First-principles data

At the a mean-field microkinetic model on rev-vdW-DF2 (worse than guessing on published processes) level, thermal ALD of Mo on Mo(321) from Mo(CO)6, then H2 (doses: 10 Pa for 2 s then 100 Pa for 10 s, with 5 s purges) (remark: this model missed its lab check; every site acts as a step edge in the model; the model has no sink for the precursor's carbon, so any that stays limits growth; saturation is unsure, as dense layers rebuild the surface; no growth of Mo, with solid C favoured; that may be false, as this functional puts deposition too far uphill) shows a net Mo growth per cycle at 100 °C of 0.12 atoms/nm².

At the transition-state theory on r2SCAN+rVV10 level, 3-hexyne adsorbed on β-Si3N4(0001) with 6.0 OH and 6.0 NH per nm² (1.50 nm² cell, gas at 10 Pa) (remark: not checked against measurements; the slab has a lower form) shows a base-10 logarithm of the equilibrium fractional coverage of the intact adsorbate at 250 °C, without reactions of -7.3.

According to transition-state theory on HSE06-D3(BJ)//r2SCAN+rVV10, the reaction [C5H12O2Si]H* + RuO4 → [C5H12O2Si]ORuO2(OH)* at a full inhibitor layer of trimethoxy(propyl)silane (bound by Si(nPr)(OMe)3 + H* → SiC5H13O2* + CH4O; 2.8 per nm²), less one molecule per cell, on amorphous SiO2 with 4.1 OH per nm² (1.45 nm² cell, gas at 10 Pa) (remark: not checked against measurements; its electronic state is in doubt; one patch of a glass that a learned potential made; the slab has a lower form; with estimated vibrations) has a log10 of net reaction events per site per second at 150 °C, disregarding competing reactions of -2.8, a log10 of net reaction events per site per second at 250 °C, disregarding competing reactions of -2.3 and a log10 of net reaction events per site per second at 350 °C, disregarding competing reactions of -1.9.

At the r2SCAN level, an O atom (bonded to 2 In, 1 Ga and 1 Zn; to 1 In, 1 Ga and 1 Zn without the defect; 2.86 Å from the defect) at an O vacancy holding two H (charge 0; as two H on metals; the missing O was bonded to 2 Ga and 1 Zn; nearest metals Ga at 1.7 Å, Ga at 1.9 Å, Zn at 3.4 Å, In at 3.9 Å and Ga at 4.1 Å) in low-density amorphous InGaZnO4 (5.24 g/cm³) (remark: such values missed their lab check; a learned potential made the glass) shows an oxygen-17 quadrupolar coupling C_Q of 3.41 MHz and an asymmetry parameter of the nuclear quadrupole interaction of 0.46.

According to optB88-vdW//rev-vdW-DF2, an adlayer of CN on Al-terminated RuAl(100) (1.07 nm² cell) (remark: not checked against measurements; the surface itself rearranges; at best metastable in rev-vdW-DF2; may be far too high, as forms that rebuild the surface were set aside) has an adlayer energy of formation normalized per adsorbate, 11.2 adsorbates per nm², reference gases CH4, NH3 and H2 of 2.53 eV.

According to scalar-relativistic LDA, an isolated pair of neutral Si and Ni atoms (lowest electronic state found, head-on collision, by centre-of-mass energy) (remark: not checked against measurements) has a minimum approach distance at an energy of 1000 eV of 0.456 Å and a minimum approach distance at an energy of 3000 eV of 0.3035 Å.

At the rev-vdW-DF2 level, the band of the antisymmetric Ge-Si stretch of Si bonded to two Cl and two Ge (one mode per cell) at the reacting site after the step SiCl2(g) → SiCl2* (at the two atoms of one dimer (bare Ge and bare Ge)) on otherwise H-covered Si(001)-2×1 (2.4 nm² cell) (remark: not checked against measurements; the product may have lower forms) shows a per-cell infrared absorption intensity for light polarized normal to the surface of 0.0 km/mol.

According to RPBE-D3//r2SCAN+rVV10, amorphous Al2O3 bearing 7.2 OH per nm², with adsorbed HCHO (coverage 0.90 per nm², reacted: CH3O2 (with OH from the surface, on Al)) (remark: not checked against measurements; one small patch, and a learned potential made the glass; the surface is metastable, as it has a lower form; other products may be lower) has a reactive adsorption energy from the gas (negative if exothermic) of -0.84 eV.

At the r2SCAN level, wurtzite AlN alloyed with Zn at 8.33% of the metal sites and O at 8.33% of the non-metal sites (zero stress, one Al44Zn4N44O4 special quasirandom structure (SQS)) (remark: not checked against measurements) shows a lattice parameter a of 3.117 Å and a c-axis lattice parameter of 4.998 Å.

According to HSE06-D3(BJ)//r2SCAN+rVV10, the etch step *NH + HF(g) → F (on 1 Ga) + *NH-H (HF splitting its H-F bond) on GaN(10-10) with each surface Ga terminated by one F and each surface N by one H (in-plane cell area of 0.99 nm²) (remark: not checked against measurements) has a reactant adsorption energy (negative if bound) of -0.54 eV and an energy of reaction (infinitely separated reactants to product) of 0.93 eV.

At the r2SCAN level, layered hexagonal (held flat) GaN with Sc on 8.33% of the cation sites (clamped to the wurtzite phase's (0001) plane at -3% biaxial strain, one quasi-random Ga44Sc4N48 cell) (remark: not checked against measurements) shows a lattice parameter a of 3.116 Å and a c-axis lattice parameter of 5.909 Å.

According to HSE06 ΔSCF on r2SCAN geometries, the O atom (of those within 4 Å) whose 1s level changes most at an O vacancy (charge +2) in amorphous In2O3 (remark: not checked against measurements; a learned potential made the glass; some sites aren't minima in HSE06; some sites include a lasting rearrangement of the glass) has an intersite spread in the chemical shift of the O 1s photoelectron binding energy (1σ, 16 sites) of 0.44 eV.

At the ωB97M-V/SMD//B3LYP-D4 with no outer waters level, aqueous [Hf(HO2)(OH)(H2O)5]²⁺ (distorted dodecahedral, singlet, ligand bound by 1 O and 1 OH, protonated at coordinated O; ligand, in any protonation state: peroxide) shows an IAO charge on Hf of 1.75 e, a q_IAO(HO2 ligand) of -0.44 e, an IAO group charge averaged over the water ligands of 0.22 e, a q_IAO(OH ligand) of -0.42 e and a maximum hydrogen IAO charge of 0.450 e.

According to optB88-vdW//r2SCAN+rVV10, a full inhibitor layer of hexamethyldisilazane (bound by SiMe3(NHSiMe3) → Si2C6H18N* + ½ H2) on bare Ru(0001) (1.57 nm² cell, 1.9 molecules per nm²) (remark: r2SCAN+rVV10 missed its lab check on layers' densities and losses) has a mean per-molecule reaction energy (ΔE) of -1.08 eV and an adsorption reaction energy of the weakest-bound molecule in the layer (negative = exothermic) of -1.17 eV.

At the r2SCAN+rVV10 level, the band of the N-H stretch of weakly hydrogen-bonded NH2 bonded to Al and N (one mode per cell) at the reacting site after the step N2H4(g) → N2H3* + H* (at two bonded surface atoms (bare Al and bare N)) on clean AlN(10-10) (1.2 nm² cell) (remark: the product may have lower forms; rough for a hydrogen-bonded group) shows an anharmonic frequency (Morse estimate) of 3031 1/cm.

According to r2SCAN, an In atom (neighbours O at 2.01, 2.04, 2.11, 2.37 and 2.40 Å; nearest metal In at 3.06 Å; 2.48 Å from the defect) at an O vacancy (charge +2; the missing O was bonded to 3 In; nearest metals In at 2.3 Å, In at 2.5 Å, In at 3.0 Å, In at 3.2 Å and In at 3.5 Å) in amorphous multicomponent oxide with In, Ga and Zn cations in a mole ratio of 10:1:1 (remark: not checked against measurements; a learned potential made the glass; without the cell's charged background, about 0.2 eV higher per unit of positive charge; with the core hole its sign may differ) has an initial-state In 1s core-level binding energy shift relative to the In average in the defect-free film of 0.66 eV and an In 1s binding energy shift in the initial-state approximation, relative to the same atom without the defect of 0.84 eV.

According to HSE06 + transition-state theory with a kT/h prefactor, an O vacancy near the interface of amorphous SiO2 on amorphous InGaZnO4 (model 2) (5.4 Å into the amorphous SiO2 from interface 1, total charge 0, reaction: Si-Si + H2 → Si-H + H-Si) (remark: one path at one site in one model; may include a change elsewhere in the stack; not checked against measurements) has a log10(kf/s⁻¹) with zero-point energy correction at 125 °C of -15.0, a log10(kf/s⁻¹) with zero-point energy correction at 400 °C of -3.3, a decadic logarithm of the ZPVE-corrected rate constant of the reverse reaction in s⁻¹ at 125 °C of -19.1 and a decadic logarithm of the ZPVE-corrected rate constant of the reverse reaction in s⁻¹ at 400 °C of -5.8.

At the detailed balance with unit sticking on RPBE//rev-vdW-DF2 level, RhH(CO)4 adsorbed on Rh(111) (remark: the same calculation in rev-vdW-DF2 missed its lab check on binding energies; a bond is so stretched that an adsorbate may be little more than its pieces; some starts fell apart, so it may be short-lived) shows a log10(k_des/s⁻¹) at 200 °C of -2.7, a log10(k_des/s⁻¹) at 300 °C of 1.0 and a log10(k_des/s⁻¹) at 400 °C of 3.5.

At the r2SCAN level, an O atom (bonded to 3 In and 1 Zn; 2.58 Å from the defect) at an O vacancy holding one H (charge +1; as H on metal; the missing O was bonded to 1 In, 1 Ga and 1 Zn; nearest metals Zn at 1.8 Å, Ga at 2.0 Å, In at 2.7 Å, Zn at 3.3 Å and Zn at 3.4 Å) in amorphous multicomponent oxide with In, Ga and Zn cations in a mole ratio of 5:1:6 (remark: not checked against measurements; a learned potential made the glass; without the cell's charged background, about 0.2 eV higher per unit of positive charge; with the core hole its sign may differ) shows an initial-state O 1s core-level binding energy shift relative to the O average in the defect-free film of 0.78 eV and an O 1s binding energy shift in the initial-state approximation, relative to the same atom without the defect of 0.10 eV.

According to r2SCAN on r2SCAN+rVV10 geometries, a Pca2_1 HfO2 (001) slab in vacuum (6 cation layers) (polarization along c, per 26 Å² cell: 2 H2O on each side, 1 H⁺ removed from the positive side and added to the negative side) (remark: not checked against measurements; rough, as the bare film leaves this phase) has an energy change per cell on H2O uptake, relative to the bare film (negative if favourable) of -5.872 eV.

According to detailed balance with unit sticking on RPBE//rev-vdW-DF2, SiO adsorbed on Mo/Si-terminated tetragonal MoSi2(110) (remark: the same calculation in rev-vdW-DF2 missed its lab check on binding energies) has a log10(k_des/s⁻¹) at 200 °C of -0.8, a log10(k_des/s⁻¹) at 300 °C of 2.2 and a log10(k_des/s⁻¹) at 400 °C of 4.3.

At the rev-vdW-DF2 level, Mo(CO)6 adsorbed on bare NiSi(010), in the setting Pnma, whose b is the shortest axis (coverage 0.89 per nm², intact) (remark: the thin slab distorts; the surface is metastable, as it has a lower form; at best metastable, as a reacted form is lower in r2SCAN+rVV10; a bond of the surface opens) shows a shortest C(adsorbate)-Ni(surface) bond length of 1.86 Å.

At the B2GP-PLYP-D3(BJ)//ωB97X-D3(BJ) level, the dipolar dissociation (DD) channel e⁻ + GeF(NH2) → [NH2]⁻ + [GeF]⁺ + e⁻ (gas phase) (remark: not checked against measurements) shows a reaction threshold energy from thermochemistry at 0 K of 10.70 eV.

According to harmonic transition-state theory on RPBE//rev-vdW-DF2, the reaction CH3O* → HCHO* + H* on Si/Ti-terminated C54-TiSi2(131) (axes a < b < c) (remark: the surface itself rearranges; the barrier may be too low, as DFT didn't follow the whole path) has a log10 of the forward rate constant in s⁻¹ at 200 °C of -5.8, a log10 of the forward rate constant in s⁻¹ at 300 °C of -2.8, a log10 of the forward rate constant in s⁻¹ at 400 °C of -0.7 and a log10 of the reverse rate constant in s⁻¹ at 300 °C, per site at unit coverages of 4.1.